Simulation summary

We ran TM on Zr8GaCo3 (space group P422) and found that its formation energy is -0.28 eV/atom. When Ba2SH2 (space group P-3m1) is calculated with LDA (remark: doubtful: it includes the strain energy of another functional's geometry), the formation energy is -1.23 eV/atom. We ran HSE on HfTi3Mo4N4 (space group I4mm, No. 107) and found that its formation energy is -1.12 eV/atom. When Mo2VSe6 (space group Cm, No. 8) is calculated with rVV10, the formation energy is -0.60 eV/atom. We ran r²SCAN on PtSnSe (space group Pca21) (remark: doubtful: it includes the strain energy of another functional's geometry) and found that its formation energy is -0.64 eV/atom. When ScIrGa2 (space group Cmcm, No. 63) is calculated with PET-MAD-S 1.6 (machine-learned potential), the formation energy is -0.83 eV/atom. When Rh3PtAl4 (space group P4/mmm) is calculated with optB88-vdW (remark: doubtful: it includes the strain energy of another functional's geometry), the formation energy is -0.99 eV/atom. When MnNi2Al3 (space group P4/mmm, No. 123) is calculated with HSE (remark: doubtful: it includes the strain energy of another functional's geometry), the formation energy is -0.48 eV/atom. When tetragonal double perovskite Sr2ZnWO6 is calculated with GGA-PBEsol, the formation energy is -2.54 eV/atom. We ran GGA-PBEsol on NaCu2CaYS4 (space group P-42m, No. 111) and found that its formation energy is -1.03 eV/atom. We ran r²SCAN on Ba6PtNi (space group P-31c) and found that its formation energy is -0.25 eV/atom. When Ba4AuPSeS (space group Pm, No. 6) is calculated with GGA-PBEsol, the formation energy is -1.40 eV/atom.